elementary step CF3C(O)CC(CF)O* + * → CF2C(O)CC(CF)O* + F* on Cu(111) by RPBE//rev-vdW-DF2 (remark: not checked against measurements) -> reaction energy for separately adsorbed reactants and products 0.67 eV
the reaction Ni(CO)* → Ni* + CO* on Ni/Si-terminated NiSi(111) by rev-vdW-DF2 (remark: this method puts whole depositions too far uphill) -> reaction energy for separately adsorbed reactants and products 0.84 eV
reaction CF3C(O)2CHC(CF3)O* → hfac* + O* on Ir(111), hfac: hexafluoroacetylacetonate by r2SCAN+rVV10//rev-vdW-DF2 (remark: not checked against measurements) -> reaction energy for separately adsorbed reactants and products -0.27 eV
Mo(110) with 3.6 Br per nm² on its terrace, etch step *MoBr3 + *Br → MoBr4(g) (the Mo is an adatom, and takes Br from the terrace), 1.12 nm² cell by rev-vdW-DF2//r2SCAN+rVV10 (remark: not checked against measurements; the initial surface has a lower form; the open-shell product is less sure) -> overall reaction energy to the desorbed products 6.01 eV
metal–ligand bond cleavage on Ru(10-11) (Ru(cyclo[CCHCHCHCHCH])(chd)* → Ru(chd)* + cyclo[CCHCHCHCHCH]*), chd: 1,3-cyclohexadiene by optB88-vdW//rev-vdW-DF2 (remark: this method puts whole depositions too far uphill) -> reaction energy for separately adsorbed reactants and products -0.17 eV
*CH3CH(CH3)NH2 → *CH3CH(CH3)NH + *H on CoSi2(111) (Si-terminated) by optB88-vdW//rev-vdW-DF2 (remark: not checked against measurements) -> reaction energy for separately adsorbed reactants and products -0.27 eV
β-Si3N4(0001) with respective NH2 and NH surface densities of 6.0 and 6.0 nm⁻², reaction N-H* + SiH2Cl2 → N-SiHCl2* + H2 (first ligand exchange), 1.50 nm² cell by RPBE//r2SCAN+rVV10 (remark: not checked against measurements; other bonds change too) -> E(separated products) − E(separated reactants) -0.35 eV, ΔE (separated reactants → adsorbed products, before desorption) -0.33 eV, ΔE for desorption of the volatile product -0.02 eV
scission of surface-bound BN into adsorbed B and N on the Si-terminated (011) plane of IrSi (Miller indices referred to axes with b < a < c) by optB88-vdW//rev-vdW-DF2 (remark: not checked against measurements) -> reaction energy for separately adsorbed reactants and products 2.23 eV
cyclo[CH2CH2CH2CH2CH2CH2CHCH]_ads → cyclo[CH2CH2CH2CHCH2CH2CHCH]_ads + H_ads at the rhodium (211) surface by optB88-vdW//rev-vdW-DF2 (remark: not checked against measurements) -> reaction energy for separately adsorbed reactants and products 0.19 eV
pristine TiN(100), reaction [C4H7O]* + Mo(PhEt)2 → [C4H7O]Mo(PhEt)* + PhEt (Mo(PhEt)2 = bis(ethylbenzene)molybdenum) at a full inhibitor layer of butanal (bound by butanal → C4H7O* + ½ H2; 5.6 per nm²), 1.78 nm² cell by optB88-vdW//r2SCAN+rVV10 (remark: not checked against measurements; its electronic state is in doubt) -> ΔE, separated reactants → adsorbed products 2.09 eV
dissociation of Ru(cyclo[C(CHCH3)CHCHCHCH])* into Ru* and cyclo[C(CHCH3)CHCHCHCH]* on the Al-terminated RuAl(100) surface by RPBE//rev-vdW-DF2 (remark: this method puts whole depositions too far uphill) -> reaction energy for separately adsorbed reactants and products 0.53 eV
SiBr2I* → SiBr2* + I* on Si-terminated TiSi(210) (b < c < a) by r2SCAN+rVV10//rev-vdW-DF2 (remark: not checked against measurements) -> reaction energy for separately adsorbed reactants and products -0.11 eV
(001)-(2×1) surface of Si, clean away from the reaction site, reaction PH2* → PH* + H* (decomposition of an adsorbed fragment; the group's H moves to a surface Si atom that is two bonds from its site, and its P atom bonds to a surface Si atom that is two bonds from its site) at the two atoms of one dimer (Ge-PH2 and Ge-H), 2.36 nm² cell by r2SCAN+rVV10 (remark: not checked against measurements; a bare dimer is flat rather than buckled in some state) -> reaction energy ΔE -0.46 eV, reaction energy to the product, at the best site found -0.69 eV
hydroxylated α-Al2O3(0001) with 15.3 bridging OH/nm², reaction O-AlMe2* + O → O-AlMe(CH2)* + OH (hydrogen abstraction by a radical; following O-H* + AlMe3 → O-AlMe2* + CH4; the grafted Al is bonded to one O and one OH of the surface), 1.37 nm² cell by rev-vdW-DF2//r2SCAN+rVV10 (remark: not checked against measurements; its electronic state is in doubt) -> reaction energy ΔE, separated reactants → adsorbed products (before desorption) -0.89 eV, energy cost of desorbing the gaseous product from the surface 0.60 eV
breakup of surface-bound CNH2 into adsorbed NH2 and a C adatom on the aluminum-terminated (110) face of gamma-phase TiAl by RPBE//rev-vdW-DF2 (remark: not checked against measurements) -> reaction energy for separately adsorbed reactants and products -0.66 eV
a-HfO2 with a surface OH coverage of 6.7 per nm², reaction Hf(NMe2)4 → HfC8H24N4(H)* (in which the surface's O-H bond parts, with what it took from the surface in brackets; Hf(NMe2)4 = tetrakis(dimethylamido)hafnium) at a full inhibitor layer of trichloro(propyl)silane (bound by Si(nPr)Cl3 + H* → SiC3H7Cl2* + HCl; 2.5 per nm²), less one molecule per cell,, 1.19 nm² cell by rev-vdW-DF2//r2SCAN+rVV10 (remark: not checked against measurements; a product has no bond to the surface, and might desorb; one patch of a glass that a learned potential made) -> ΔE, separated reactants → adsorbed products -0.90 eV